Task: estimate the DFT (r2SCAN) result for orthorhombic Ge4 Nb5 (space group Pnma, No. 62).
Answer: energy of the cheapest swap of two unlike atoms 3.04 eV

Task: estimate the DFT (r2SCAN) result for orthorhombic Cu2 S2 Se1 Sn1 (space group Cmc21, No. 36).
Answer: energy of the cheapest swap of two unlike atoms 1.25 eV